Compound & Space group & System & Functional & Remark & Result \\
\hline
AlGa₂NAs₂ & I4̄m2, no. 119 & at 10 GPa & r2SCAN & - & lattice constant a 3.647 Å; lattice constant c 15.27 Å; density 5.403 g/cm³; mean distance to the nearest neighbour 2.184 Å; shortest distance from N to its first shell of neighbours 2.037 Å; longest distance from N to its first shell of neighbours 2.037 Å \\
SnInAu & P6₃mc, no. 186 & - & LDA & - & volume 23.3 Å³/atom \\
Zn₃HgTe₂S₂ & Cm, no. 8 & - & rMS-RPBEl & - & calculated band gap 0.50 eV \\
AgCu & P63/mmc & - & HSE06 & - & volume 17.2 Å³/atom \\
Zn₂Ni₃Mo & P4/mmm, no. 123 & - & HSE06 & - & volume 12.1 Å³/atom \\
HfZrO4 & Pc & - & vdW-DF & doubtful: it includes the strain energy of another functional's geometry & energy of mixing from HfO2 and ZrO2 in the P21/c structure 0.849 meV/atom \\
CaRbCsBr₄ & I4mm, no. 107 & on the lattice of CsRbCaCl4 & r2SCAN & - & mean distance to the nearest neighbour 2.889 Å; mean distance from the Br site to its first shell of neighbours 2.727 Å \\
Ga2SiGeTe2 & Cm & - & SCAN+rVV10 & - & volume 27.1 Å³/atom \\
CoNiSi2 & Pmc21 & - & r2SCAN & - & volume 11.7 Å³/atom \\
Ag₄Nb & I4/m, no. 87 & -3% biaxial strain in the (001) plane & HISS & - & lowest optical phonon at the zone centre (negative if imaginary) 120.4 cm⁻¹ \\
Ba₂P & Fm3̄m, no. 225 & - & PBEsol & - & formation energy -0.87 eV/atom \\
Au₂YSi₂ & I4/mmm, no. 139 & - & r2SCAN & - & formation energy -0.61 eV/atom \\
AlKSe₂ & C2, no. 5 & - & PBEsol & - & shear modulus (Hill average) 5.27 GPa; Young's modulus (Hill average) 14.13 GPa; highest zone-centre vibration of the computed cell 441.6 cm⁻¹; Poisson's ratio (Hill average) 0.340; longitudinal speed of sound in a polycrystal 2.802 km/s; transverse speed of sound in a polycrystal 1.378 km/s \\
In₂TeS₄ & C2/m, no. 12 & -2.25% biaxial strain in the (001) plane & HSE06+D3 & - & lowest optical phonon at the zone centre (negative if imaginary) -87.22 cm⁻¹ \\
InIr₂Ta & Fm3̄m, no. 225 & - & PBEsol & - & formation energy -0.17 eV/atom \\
PtRuCa₂O₆ & C2/m, no. 12 & - & LDA (VWN) & doubtful: it includes the strain energy of another functional's geometry & energy of mixing from CaPtO3 and CaRuO3 in the Cmcm structure 14.14 meV/atom \\
PdAuZrMg & F4̄3m, no. 216 & - & EAM (force field) & - & volume 19.0 Å³/atom \\
Cd₂Ag₂Sr₃P₄ & P3̄m1, no. 164 & - & PET-OMat-S (machine-learned potential) & - & elastic constant C44 28.37 GPa; Poisson's ratio (Hill average) 0.252; longitudinal speed of sound in a polycrystal 4.359 km/s; transverse speed of sound in a polycrystal 2.509 km/s; elastic Debye temperature 287.3 K \\
TiNbMoZn & P4mm & -2% uniaxial strain along [001] & PET-OMat-S (machine-learned potential) & - & lowest optical phonon at the zone centre (negative if imaginary) 136.4 cm⁻¹ \\
GaPd₂Ta & P4/mmm, no. 123 & - & r2SCAN & - & calculated band gap 0.00 eV \\
TiCuZnIn & Pmmm & - & optB88-vdW & - & density of states within about 0.2 eV of the Fermi level 0.838 states/eV per atom; mean Fermi velocity 3.248 10⁵ m/s \\
VTiHf₂N & P4/mmm, no. 123 & - & SevenNet-0 (machine-learned potential) & - & lowest optical phonon at the zone centre (negative if imaginary) 76.79 cm⁻¹ \\
In₂KCsO₂ & Cm, no. 8 & - & HSE06 & - & lattice constant a 13.93 Å; lattice constant b 3.574 Å; lattice constant c 6.536 Å; density 4.580 g/cm³; mean distance to the nearest neighbour 2.434 Å; β of the conventional cell 105.0 ° \\
InGa2AlAs4 & I-4 & - & evGW@r2SCAN & - & calculated band gap 1.68 eV \\